We ran PBEsol on r2SCAN+rVV10 geometries on a slab model of the monoclinic HfO2 (-111) surface (P21/c, free-standing, 6 cation layers) (2 Hf replaced by Dy in the middle of the film, with 1 O vacancy, per 44 Å² cell, no adsorbates) (remark: not checked against measurements) and found that its solution energy (taking up bixbyite Dy2O3 and giving off monoclinic HfO2) is 0.747 eV per Dy and its magnitude of the dopant-induced change in the vacuum potential step across the slab is 0.46 eV.